We ran r2SCAN+U on MgPdV₂O₆ (P1) (remark: the magnetic order is undecided) and found that its maximum atomic magnetic moment μ_max is 0.67 Bohr magnetons, its saturation magnetization is 0.00 T and its absolute spin polarisation at the Fermi level is 0.00 %.